{"compound": "Ti(NMe2)4 adsorbed on bare NiSi(010), in the setting Pnma, whose b is the shortest axis", "system": "coverage 0.44 per nm², intact", "method": "r2SCAN+rVV10", "remark": "the thin slab distorts; the surface is metastable, as it has a lower form", "minimum N-Ni distance between adsorbate N and surface Ni [Å]": 2.03, "minimum N-Si distance between adsorbate N and surface Si [Å]": 1.88, "largest adsorption-induced change in Ti-N bond length [Å]": 0.265, "largest adsorption-induced change in C-N bond length [Å]": 0.046, "largest adsorption-induced change in C-H bond length [Å]": -0.011}
{"compound": "CH3CH(CH3)NCHCO on Ni(111)", "method": "rev-vdW-DF2", "nearest surface Ni distance from adsorbate N [Å]": 1.93, "nearest surface Ni distance from adsorbate C [Å]": 1.95, "nearest surface Ni distance from adsorbate O [Å]": 1.95, "longest C-C bond length in the adsorbate [Å]": 1.52, "largest C-N bond length inside the adsorbate [Å]": 1.48, "C–O bond distance in the adsorbate [Å]": 1.30}
{"compound": "CH3CH2NHCH3 on Ni-terminated delta-Ni2Si(100) (axes b < a < c)", "method": "rev-vdW-DF2", "nearest surface Ni distance from adsorbate N [Å]": 2.02, "C–C bond length in the adsorbate [Å]": 1.51, "largest C-N bond length inside the adsorbate [Å]": 1.49}